Calculated properties

formula  symmetry  case  method  remark  result
Pt7Sb  Fm-3m  point defect In_Sb, 25% In substitution  DFT (LDA)  -  mean density of states in a window of roughly ±0.4 eV centred on EF 1.002 states/eV per atom
Sc4Pd2AgIn  R-3m  neutral point defect V_Pd, 32-atom simulation cell  vdW-DF2  -  mean density of states in a window of roughly ±0.4 eV centred on EF 0.969 states/eV per atom
La3Y3ScSe8  R-3m  -  AM05  -  mean density of states in a window of roughly ±0.4 eV centred on EF 0.518 states/eV per atom
Nb11Mo  Cmmm  -  DFT-HSE06  -  mean density of states in a window of roughly ±0.4 eV centred on EF 1.125 states/eV per atom
CaAg4P2  P42/mnm  -  optB88-vdW  -  mean density of states in a window of roughly ±0.4 eV centred on EF 0.160 states/eV per atom
Sc2Ni2Si  Immm  -  r2SCAN-L  -  mean density of states in a window of roughly ±0.4 eV centred on EF 0.746 states/eV per atom
Ca2Rh3Ni  R-3m  -  AM05  -  mean density of states in a window of roughly ±0.4 eV centred on EF 0.967 states/eV per atom
CuGeAsTe  R3m  point defect C_As, 1 in every 7 substituted  DFT-PBEsol  -  mean density of states in a window of roughly ±0.4 eV centred on EF 0.314 states/eV per atom
TaMoS3Te  Imm2  neutral point defect Mo_Te, 24-atom simulation cell  r2SCAN+rVV10  doubtful: the cell, or its vacuum, may be too small for this result  mean density of states in a window of roughly ±0.4 eV centred on EF 0.269 states/eV per atom
IrGa4Al  I4/mcm  point defect Si_Ga, 1 in every 16 substituted  SOGGA  doubtful  mean density of states in a window of roughly ±0.4 eV centred on EF 0.358 states/eV per atom
V6IrGe  Pm-3  neutral point defect v_Ir, 32-atom simulation cell  r2SCAN+SOC  -  mean density of states in a window of roughly ±0.4 eV centred on EF 1.040 states/eV per atom
MgIrZn  Imma  point defect Au_Ir, 8.33% Au substitution  DFT-PBEsol  -  mean density of states in a window of roughly ±0.4 eV centred on EF 0.500 states/eV per atom
TiNbCN  P4mm  neutral point defect V_Ti (next to 5 C and 1 N), 32-atom simulation cell  rVV10  -  mean density of states in a window of roughly ±0.4 eV centred on EF 0.362 states/eV per atom
CaYNi2As2  P-3m1  -  WC  -  mean density of states in a window of roughly ±0.4 eV centred on EF 0.565 states/eV per atom
La5Ir2O12  C2/m  Mn substituting for Ir, 1 in 4  HSE12s  -  mean density of states in a window of roughly ±0.4 eV centred on EF 0.001 states/eV per atom; total spin moment per cell 2 μ_B; largest atomic spin magnetic moment 2.888 μ_B
Sc9In3N2  P-3m1  point defect Bi_In (site 2 of 2), 1 in every 6 substituted  DFT-PBEsol  -  mean density of states in a window of roughly ±0.4 eV centred on EF 0.830 states/eV per atom